With LDA, we obtain for the (010) surface of CoFe2 (Cmmm) (17.6 Å film) an avg. NN distance r$_{NN}$ of 2.380 Å, an extent of the slab's atomic coordinates along the surface normal of 15.68 Å and a shortest nearest-neighbor distance of 2.325 Å.
With LDA, we obtain for an isolated sheet of TaMoS$_{4}$ (Pm) (2 layers) a work function Φ of 6.23 eV.
Calculations on CaPt$_{5}$ (P6/mmm) with revPBE yield an enthalpy of formation of -0.54 eV/atom.
Calculations on a BaCdPF(100) slab (P4/nmm) (6.4 Å film) with HSE06@PBE yield a calculated E$_{gap}$ of 1.40 eV.
With PBE, we obtain for an isolated sheet of ordered Mo$_{0.25}$W$_{0.75}$Te$_{2}$ (remark: doubtful) an enthalpy of formation of -0.15 eV/atom.
Calculations on the (11-20) surface of SnCSi6 (R3m) (7.5 Å film) with PBE yield a calculated E$_{gap}$ of 0.00 eV.
Calculations on α-BiFeO$_{3}$ with HSEsol (remark: not the ground state) yield a net magnetization of 1.00 μB per atom. Measurements on BiFeO3 (perovskite) find a saturation moment per atom of 0.01 μB (in a saturating field, 5 K, weak ferromagnetism of canted antiferromagnet, epitaxial film, SQUID magnetometry).
With PBE, we obtain for NaGdO$_{2}$ (I4$_{1}$/amd) a calculated widest band gap in the vicinity of the Fermi level of 3.165 eV and a calculated highest occupied to lowest unoccupied eigenvalue gap of 3.165 eV.
Calculations on a neutral Zr vacancy in ZrWCB (R3m) (28-atom cell) with PBE yield a mean density of states in a window of roughly ±0.4 eV centred on E$_{F}$ of 0.346 states/eV per atom.
With PBEsol, we obtain for a fcc Cu(110) slab (6.3 Å film) an avg. NN distance r$_{NN}$ of 2.453 Å, an extent of the slab's atomic coordinates along the surface normal of 4.890 Å and a shortest nearest-neighbor distance of 2.445 Å.
With PW91, we obtain for a zinc atom occupying a gallium lattice site (next to 4 As) in Ga$_{3}$As$_{2}$Sb (I$\bar{4}$m2) (1 in 15) (remark: doubtful: it includes the strain energy of another functional's geometry) a substitution energy E$_{sub}$ of 0.44 eV.
With PET-OMat-S+D3(BJ) (machine-learned potential), we obtain for a SnS$_{2}$(001) slab (Fd$\bar{3}$m) (5.3 Å film) a surface energy of 0.50 J/m2.